When Hg2LiCl5 [No. 1] is calculated with r2SCAN+rVV10, the hole mass 13° off [1−10] is 1.5 m0, the hole mass 2° off [111] is 2.8 m0 and the hole mass 9° off [10−1] is 7.7 m0.
When Ga2Se2S [No. 9] is calculated with r2SCAN, the hole band mass in a direction inclined at 8° to [001] is 0.55 m0, the hole mass 8° off the bc-plane normal is 1.9 m0 and the b-axis hole effective mass is 6.0 m0.
We ran r2SCAN+rVV10 on PaFr2OCl5 [No. 107] and found that its mh (∥ ab) is 15 m0 and its c-axis hole effective mass is 7.0 m0.
When InRbH2 [No. 63] is calculated with r2SCAN, the c-axis hole effective mass is 0.092 m0, the a-axis hole effective mass is 13 m0 and the b-axis hole effective mass is 28 m0.